Relaxed structures from a DFT study of S on Ge's site at the Lomer edge dislocation in Ge (Fd-3m)

They can include metastable forms and reference structures, such as a clean host or a free molecule. Learned potentials proposed many of the starting structures, and made any amorphous part.

The defect in the dipole's cell (Ge559S), relaxed in r2SCAN:
560
Lattice="19.962 -20.1924 -2.0262 19.9653 20.1924 1.9898 0 0 16.0607" pbc="T T T"
Ge 20.06 -18.035 -0.018
Ge 18.178 -16.554 -0.018
Ge 22.161 -16.587 -0.021
Ge 20.493 -12.268 -0.018
Ge 24.507 -12.259 -0.023
Ge 16.583 -12.222 -0.014
Ge 12.655 -12.103 -0.012
Ge 14.657 -10.777 -0.014
Ge 18.555 -10.8 -0.016
Ge 22.502 -10.812 -0.021
Ge 26.574 -10.829 -0.023
Ge 8.652 -6.78 -0.009
Ge 12.64 -6.779 -0.013
Ge 16.511 -6.617 -0.015
Ge 20.382 -6.494 -0.021
Ge 24.438 -6.411 -0.002
Ge 32.709 -6.323 -0.043
Ge 28.631 -6.245 0
Ge 10.645 -5.478 -0.01
Ge 6.791 -5.27 -0.008
Ge 14.502 -5.27 -0.012
Ge 18.341 -5.058 -0.017
Ge 22.315 -5.025 -0.02
Ge 34.867 -4.964 -0.025
Ge 26.427 -4.9 -0.015
Ge 9.396 -1.313 -0.01
Ge 11.885 -1.314 -0.011
Ge 5.647 -0.82 -0.005
Ge 15.627 -0.819 -0.017
Ge 1.627 -0.745 -0.004
Ge 19.637 -0.739 -0.023
Ge 23.637 -0.669 -0.043
Ge 37.528 -0.696 -0.035
Ge 33.45 -0.597 0.001
Ge 30.729 -4.752 0.081
Ge 19.705 -19.443 1.991
Ge 22.342 -15.152 1.987
Ge 18.361 -15.135 1.99
Ge 20.398 -13.697 1.988
Ge 24.43 -13.728 1.984
Ge 16.515 -13.595 1.993
Ge 10.646 -9.436 1.998
Ge 14.657 -9.436 1.994
Ge 18.555 -9.404 1.992
Ge 22.502 -9.357 1.986
Ge 26.583 -9.32 1.982
Ge 30.625 -9.313 1.979
Ge 8.635 -8.11 1.999
Ge 12.656 -8.109 1.996
Ge 16.581 -7.987 1.993
Ge 20.481 -7.92 1.989
Ge 24.505 -7.904 1.984
Ge 28.596 -7.799 1.98
Ge 10.643 -4.177 1.998
Ge 6.88 -3.909 2
Ge 14.404 -3.91 1.996
Ge 18.126 -3.644 1.991
Ge 22.047 -3.604 1.987
Ge 35.099 -3.501 1.975
Ge 26.015 -3.41 1.984
Ge 30.735 -3.072 1.978
Ge 8.875 -2.601 1.998
Ge 12.409 -2.601 1.997
Ge 5.213 -2.219 2.003
Ge 16.066 -2.216 1.992
Ge 19.977 -2.142 1.99
Ge 23.885 -2.056 1.988
Ge 33.125 -2.073 1.974
Ge 37.243 -2.122 1.972
S 27.649 -1.695 1.984
Ge 8.278 1.976 2.001
Ge 13.001 1.977 1.994
Ge 4.115 2.117 2.005
Ge 17.16 2.12 1.99
Ge 21.17 2.172 1.987
Ge 36.076 2.211 1.974
Ge 25.1 2.271 1.985
Ge 28.826 2.618 1.98
Ge 32.374 2.573 1.979
Ge 10.638 3.25 1.998
Ge 6.308 3.504 2.001
Ge 14.968 3.504 1.994
Ge 19.073 3.612 1.99
Ge 23.035 3.672 1.987
Ge 26.817 3.913 1.981
Ge 34.382 3.882 1.978
Ge 30.617 4.167 1.98
Ge 8.626 7.844 2
Ge 12.673 7.838 1.996
Ge 16.755 7.922 1.992
Ge 20.763 7.925 1.988
Ge 24.67 7.976 1.983
Ge 28.599 8.095 1.981
Ge 14.692 9.347 1.994
Ge 10.651 9.353 2
Ge 18.757 9.372 1.991
Ge 22.699 9.396 1.985
Ge 26.596 9.419 1.983
Ge 30.611 9.419 1.979
Ge 24.748 13.576 1.982
Ge 16.863 13.731 1.987
Ge 20.882 13.694 1.987
Ge 22.917 15.131 1.987
Ge 18.95 15.155 1.991
Ge 30.728 -4.751 3.878
Ge 33.449 -0.598 3.949
Ge 29.361 1.269 3.933
Ge 20.06 -18.034 3.998
Ge 18.178 -16.553 3.998
Ge 22.161 -16.586 3.995
Ge 20.493 -12.268 3.996
Ge 24.507 -12.258 3.991
Ge 16.583 -12.222 4
Ge 12.656 -12.102 4.005
Ge 14.659 -10.776 4.003
Ge 18.555 -10.8 3.999
Ge 22.502 -10.812 3.992
Ge 26.574 -10.829 3.987
Ge 8.652 -6.78 4.008
Ge 12.64 -6.78 4.005
Ge 16.51 -6.618 4.003
Ge 20.382 -6.495 3.997
Ge 24.438 -6.41 3.97
Ge 32.708 -6.321 3.999
Ge 28.631 -6.245 3.961
Ge 10.645 -5.479 4.005
Ge 6.791 -5.27 4.008
Ge 14.502 -5.27 4.004
Ge 18.34 -5.06 3.999
Ge 22.315 -5.025 3.995
Ge 34.866 -4.964 3.976
Ge 26.428 -4.901 3.982
Ge 9.396 -1.313 4.006
Ge 11.885 -1.313 4.005
Ge 5.647 -0.82 4.012
Ge 15.627 -0.819 4.001
Ge 1.627 -0.745 4.014
Ge 19.638 -0.738 4.003
Ge 23.637 -0.667 4.018
Ge 37.528 -0.695 3.978
Ge 27.642 -0.447 4.043
Ge 7.87 0.559 4.009
Ge 13.406 0.561 4.003
Ge 3.775 0.698 4.013
Ge 17.494 0.704 4
Ge 21.505 0.771 4.002
Ge 35.642 0.812 3.981
Ge 25.466 0.897 4.011
Ge 31.873 1.245 3.968
Ge 10.643 4.787 4.006
Ge 6.441 4.967 4.009
Ge 14.846 4.965 4.003
Ge 18.907 5.042 3.999
Ge 22.88 5.075 4.001
Ge 34.469 5.248 3.983
Ge 26.744 5.265 3.994
Ge 30.609 5.462 3.988
Ge 8.595 6.323 4.007
Ge 12.692 6.32 4.005
Ge 16.821 6.458 4.002
Ge 20.846 6.503 3.999
Ge 24.732 6.608 3.993
Ge 28.614 6.764 3.989
Ge 32.608 6.76 3.988
Ge 14.701 10.846 4.003
Ge 18.766 10.821 4
Ge 22.704 10.789 3.993
Ge 26.598 10.758 3.991
Ge 24.676 12.207 3.992
Ge 16.771 12.272 4.001
Ge 20.778 12.27 3.996
Ge 12.703 12.371 4.004
Ge 23.117 16.549 3.995
Ge 19.175 16.587 3.998
Ge 21.254 18.037 3.995
Ge 30.663 -3.276 5.938
Ge 19.696 -19.443 6.005
Ge 22.342 -15.151 6.002
Ge 18.361 -15.135 6.005
Ge 20.397 -13.696 6.003
Ge 24.429 -13.727 5.998
Ge 16.512 -13.597 6.006
Ge 10.647 -9.439 6.014
Ge 14.656 -9.439 6.013
Ge 18.554 -9.407 6.008
Ge 22.508 -9.35 5.992
Ge 26.585 -9.313 5.987
Ge 30.621 -9.312 5.989
Ge 8.637 -8.111 6.016
Ge 12.656 -8.111 6.012
Ge 16.58 -7.99 6.011
Ge 20.481 -7.922 6.005
Ge 24.511 -7.89 5.986
Ge 28.597 -7.784 5.973
Ge 10.643 -4.176 6.013
Ge 6.874 -3.908 6.015
Ge 14.413 -3.909 6.011
Ge 18.154 -3.642 6.006
Ge 22.128 -3.595 6.004
Ge 26.24 -3.48 6.005
Ge 34.979 -3.502 5.985
Ge 8.872 -2.6 6.013
Ge 12.414 -2.602 6.012
Ge 5.2 -2.219 6.018
Ge 16.083 -2.217 6.008
Ge 20.023 -2.149 6.006
Ge 24.036 -2.101 6.007
Ge 37.171 -2.113 5.986
Ge 28.237 -2.002 5.955
Ge 33.009 -1.975 5.978
Ge 8.277 1.976 6.017
Ge 13.002 1.977 6.011
Ge 4.115 2.117 6.021
Ge 17.163 2.12 6.009
Ge 21.173 2.17 6.013
Ge 36.075 2.211 5.986
Ge 25.108 2.256 6.034
Ge 28.818 2.544 5.975
Ge 32.375 2.558 5.976
Ge 10.639 3.25 6.014
Ge 6.308 3.504 6.017
Ge 14.97 3.503 6.011
Ge 19.075 3.611 6.009
Ge 23.043 3.664 6.013
Ge 26.834 3.89 5.992
Ge 34.377 3.878 5.985
Ge 30.597 4.128 5.974
Ge 8.626 7.844 6.014
Ge 12.673 7.839 6.012
Ge 16.756 7.922 6.01
Ge 20.764 7.925 6.007
Ge 24.67 7.977 6.002
Ge 28.6 8.094 5.997
Ge 14.692 9.347 6.012
Ge 10.651 9.353 6.011
Ge 18.757 9.372 6.009
Ge 22.699 9.396 6.002
Ge 26.597 9.419 5.999
Ge 30.612 9.419 5.995
Ge 24.749 13.576 6.001
Ge 16.862 13.732 6.015
Ge 20.883 13.694 6.007
Ge 22.918 15.131 6.002
Ge 18.95 15.155 6.005
Ge 20.058 -18.034 8.013
Ge 18.178 -16.551 8.013
Ge 22.16 -16.585 8.01
Ge 20.494 -12.265 8.008
Ge 24.508 -12.255 8.004
Ge 16.58 -12.228 8.016
Ge 12.647 -12.12 8.019
Ge 14.65 -10.788 8.017
Ge 18.552 -10.803 8.015
Ge 22.504 -10.807 8.003
Ge 26.574 -10.824 7.999
Ge 8.65 -6.779 8.022
Ge 12.639 -6.778 8.019
Ge 16.512 -6.616 8.017
Ge 20.385 -6.493 8.011
Ge 24.423 -6.441 8.006
Ge 28.568 -6.29 7.998
Ge 32.675 -6.307 7.994
Ge 10.644 -5.478 8.02
Ge 6.787 -5.269 8.023
Ge 14.502 -5.27 8.018
Ge 18.345 -5.06 8.013
Ge 22.324 -5.032 8.01
Ge 26.398 -4.951 8.007
Ge 34.833 -4.958 7.995
Ge 30.621 -4.762 7.988
Ge 9.397 -1.312 8.021
Ge 11.888 -1.313 8.02
Ge 5.643 -0.821 8.026
Ge 15.639 -0.82 8.015
Ge 1.617 -0.746 8.028
Ge 19.665 -0.743 8.015
Ge 23.704 -0.686 8.014
Ge 37.509 -0.696 7.994
Ge 27.82 -0.559 7.981
Ge 33.408 -0.568 7.993
Ge 7.868 0.558 8.024
Ge 13.413 0.559 8.017
Ge 3.769 0.698 8.028
Ge 17.511 0.7 8.014
Ge 21.547 0.753 8.011
Ge 25.586 0.822 8.008
Ge 35.631 0.818 7.996
Ge 29.368 1.291 8
Ge 31.862 1.289 7.999
Ge 10.643 4.787 8.021
Ge 6.44 4.968 8.024
Ge 14.847 4.966 8.019
Ge 18.909 5.042 8.016
Ge 22.885 5.07 8.019
Ge 34.467 5.243 7.994
Ge 26.752 5.253 8.002
Ge 30.602 5.437 7.988
Ge 8.594 6.324 8.021
Ge 12.692 6.32 8.02
Ge 16.822 6.458 8.019
Ge 20.85 6.501 8.017
Ge 24.738 6.599 8.005
Ge 32.598 6.745 7.993
Ge 28.618 6.757 8.001
Ge 14.705 10.839 8.028
Ge 18.767 10.82 8.018
Ge 22.706 10.787 8.011
Ge 26.6 10.756 8.008
Ge 24.678 12.205 8.008
Ge 16.771 12.267 8.019
Ge 20.78 12.267 8.013
Ge 12.706 12.357 8.019
Ge 23.096 16.549 8.01
Ge 19.122 16.59 8.013
Ge 21.222 18.038 8.01
Ge 19.696 -19.443 10.019
Ge 18.363 -15.132 10.021
Ge 22.343 -15.148 10.017
Ge 20.401 -13.692 10.018
Ge 24.431 -13.722 10.014
Ge 16.512 -13.598 10.027
Ge 10.646 -9.438 10.027
Ge 14.655 -9.439 10.021
Ge 18.554 -9.406 10.022
Ge 22.499 -9.361 10.016
Ge 26.575 -9.326 10.013
Ge 30.613 -9.319 10.01
Ge 8.635 -8.111 10.029
Ge 12.655 -8.111 10.025
Ge 16.579 -7.99 10.022
Ge 20.48 -7.921 10.019
Ge 24.499 -7.91 10.015
Ge 28.586 -7.807 10.011
Ge 10.643 -4.176 10.028
Ge 6.872 -3.907 10.03
Ge 14.415 -3.908 10.026
Ge 18.16 -3.642 10.02
Ge 22.141 -3.597 10.017
Ge 26.261 -3.489 10.013
Ge 34.967 -3.501 10.006
Ge 30.627 -3.242 10.01
Ge 8.872 -2.6 10.028
Ge 12.415 -2.602 10.027
Ge 5.197 -2.22 10.033
Ge 16.087 -2.218 10.022
Ge 20.034 -2.153 10.02
Ge 24.056 -2.109 10.017
Ge 37.162 -2.113 10.002
Ge 28.238 -1.978 10.013
Ge 32.996 -1.975 10.006
Ge 8.276 1.976 10.032
Ge 13.006 1.976 10.025
Ge 4.113 2.117 10.036
Ge 17.171 2.118 10.021
Ge 21.191 2.161 10.017
Ge 25.149 2.221 10.015
Ge 36.073 2.215 10.004
Ge 28.834 2.58 10.01
Ge 32.382 2.58 10.01
Ge 10.639 3.249 10.028
Ge 6.307 3.505 10.032
Ge 14.974 3.502 10.025
Ge 19.088 3.603 10.02
Ge 23.072 3.641 10.017
Ge 26.836 3.893 10.012
Ge 34.384 3.889 10.008
Ge 30.608 4.153 10.01
Ge 8.623 7.845 10.028
Ge 12.67 7.84 10.027
Ge 16.757 7.919 10.029
Ge 20.764 7.926 10.02
Ge 24.676 7.969 10.015
Ge 28.605 8.085 10.012
Ge 14.694 9.341 10.031
Ge 10.646 9.356 10.024
Ge 18.757 9.372 10.024
Ge 22.704 9.39 10.017
Ge 26.602 9.412 10.014
Ge 30.612 9.414 10.01
Ge 24.743 13.578 10.014
Ge 16.842 13.737 10.023
Ge 20.871 13.697 10.019
Ge 22.908 15.131 10.017
Ge 18.932 15.157 10.02
Ge 20.06 -18.034 12.027
Ge 18.179 -16.551 12.026
Ge 22.162 -16.585 12.023
Ge 20.495 -12.265 12.03
Ge 24.508 -12.256 12.025
Ge 16.583 -12.223 12.032
Ge 12.656 -12.102 12.032
Ge 14.659 -10.776 12.03
Ge 18.555 -10.8 12.03
Ge 22.504 -10.807 12.029
Ge 26.574 -10.824 12.026
Ge 8.65 -6.78 12.036
Ge 12.639 -6.779 12.033
Ge 16.511 -6.618 12.03
Ge 20.385 -6.493 12.026
Ge 24.423 -6.441 12.023
Ge 28.568 -6.29 12.025
Ge 32.675 -6.307 12.022
Ge 10.644 -5.478 12.035
Ge 6.787 -5.27 12.037
Ge 14.502 -5.271 12.033
Ge 18.343 -5.061 12.027
Ge 22.324 -5.032 12.025
Ge 26.398 -4.951 12.02
Ge 34.833 -4.958 12.017
Ge 30.621 -4.762 12.031
Ge 9.397 -1.312 12.036
Ge 11.888 -1.313 12.035
Ge 5.642 -0.821 12.041
Ge 15.639 -0.82 12.029
Ge 1.617 -0.746 12.043
Ge 19.665 -0.743 12.026
Ge 23.704 -0.686 12.02
Ge 37.509 -0.696 12.01
Ge 27.82 -0.559 12.047
Ge 33.408 -0.568 12.019
Ge 7.868 0.558 12.039
Ge 13.413 0.559 12.032
Ge 3.769 0.698 12.043
Ge 17.511 0.699 12.027
Ge 21.547 0.753 12.023
Ge 25.586 0.822 12.023
Ge 35.631 0.818 12.011
Ge 29.368 1.291 12.02
Ge 31.862 1.289 12.02
Ge 10.642 4.788 12.035
Ge 6.44 4.97 12.039
Ge 14.846 4.966 12.031
Ge 18.913 5.036 12.025
Ge 22.886 5.069 12.015
Ge 34.467 5.243 12.022
Ge 26.753 5.252 12.022
Ge 30.603 5.436 12.032
Ge 8.593 6.325 12.037
Ge 12.69 6.321 12.034
Ge 16.827 6.45 12.03
Ge 20.851 6.498 12.022
Ge 24.74 6.598 12.023
Ge 32.599 6.745 12.023
Ge 28.618 6.756 12.022
Ge 18.761 10.823 12.029
Ge 22.702 10.789 12.021
Ge 26.599 10.757 12.019
Ge 14.691 10.851 12.033
Ge 24.675 12.205 12.02
Ge 16.761 12.273 12.031
Ge 20.774 12.269 12.025
Ge 12.68 12.376 12.034
Ge 23.092 16.549 12.025
Ge 19.114 16.589 12.029
Ge 21.216 18.037 12.025
Ge 19.706 -19.443 14.033
Ge 22.342 -15.151 14.033
Ge 18.361 -15.135 14.036
Ge 20.398 -13.697 14.034
Ge 24.429 -13.727 14.03
Ge 16.514 -13.595 14.04
Ge 10.646 -9.437 14.042
Ge 14.658 -9.436 14.039
Ge 18.555 -9.405 14.037
Ge 22.508 -9.35 14.039
Ge 26.586 -9.314 14.037
Ge 30.62 -9.313 14.031
Ge 8.636 -8.111 14.044
Ge 12.656 -8.11 14.04
Ge 16.581 -7.988 14.038
Ge 20.481 -7.921 14.034
Ge 24.511 -7.89 14.043
Ge 28.597 -7.784 14.05
Ge 10.643 -4.177 14.043
Ge 6.874 -3.909 14.044
Ge 14.413 -3.909 14.04
Ge 18.153 -3.643 14.034
Ge 22.128 -3.596 14.031
Ge 26.24 -3.48 14.022
Ge 34.98 -3.502 14.028
Ge 8.872 -2.601 14.043
Ge 12.414 -2.602 14.042
Ge 5.2 -2.219 14.048
Ge 16.083 -2.217 14.037
Ge 20.023 -2.15 14.034
Ge 24.036 -2.101 14.027
Ge 37.171 -2.113 14.018
Ge 33.009 -1.975 14.033
Ge 8.277 1.977 14.046
Ge 13.002 1.976 14.039
Ge 4.115 2.118 14.05
Ge 17.163 2.119 14.033
Ge 21.174 2.168 14.023
Ge 36.076 2.212 14.021
Ge 25.109 2.256 13.996
Ge 28.819 2.543 14.046
Ge 32.375 2.557 14.043
Ge 10.638 3.25 14.042
Ge 6.308 3.505 14.046
Ge 14.969 3.503 14.038
Ge 19.077 3.608 14.033
Ge 23.043 3.663 14.022
Ge 26.835 3.889 14.032
Ge 34.377 3.878 14.031
Ge 30.597 4.128 14.046
Ge 8.624 7.845 14.046
Ge 12.67 7.839 14.042
Ge 16.757 7.917 14.032
Ge 20.765 7.923 14.029
Ge 24.671 7.976 14.025
Ge 28.6 8.093 14.026
Ge 14.694 9.341 14.035
Ge 10.646 9.355 14.048
Ge 18.757 9.369 14.034
Ge 22.699 9.394 14.028
Ge 26.598 9.418 14.027
Ge 30.612 9.418 14.025
Ge 24.743 13.577 14.028
Ge 16.842 13.737 14.039
Ge 20.872 13.696 14.034
Ge 22.909 15.131 14.032
Ge 18.933 15.156 14.036
Ge 30.664 -3.277 14.081
Ge 28.238 -2.003 14.071
Ge 27.642 -0.448 15.983
Ge 13.406 0.56 16.046
Ge 17.494 0.704 16.041
Ge 21.506 0.768 16.034
Ge 35.643 0.812 16.025
Ge 25.466 0.897 16.021
Ge 14.845 4.965 16.046
Ge 18.907 5.042 16.04
Ge 22.88 5.075 16.033
Ge 34.469 5.248 16.032
Ge 26.744 5.264 16.03
Ge 30.609 5.462 16.032
Ge 12.691 6.32 16.049
Ge 16.82 6.458 16.044
Ge 20.846 6.503 16.039
Ge 24.732 6.608 16.034
Ge 28.614 6.764 16.034
Ge 32.607 6.76 16.028
Ge 14.705 10.838 16.038
Ge 18.768 10.818 16.041
Ge 22.705 10.787 16.036
Ge 26.599 10.758 16.035
Ge 24.677 12.206 16.036
Ge 16.772 12.266 16.043
Ge 20.779 12.267 16.04
Ge 12.706 12.356 16.049
Ge 23.096 16.549 16.04
Ge 19.122 16.589 16.044
Ge 21.222 18.037 16.04
Ge 7.87 0.559 16.053
Ge 3.775 0.698 16.057
Ge 31.873 1.246 16.052
Ge 29.362 1.268 16.088
Ge 10.642 4.787 16.051
Ge 6.441 4.968 16.055
Ge 8.594 6.323 16.053
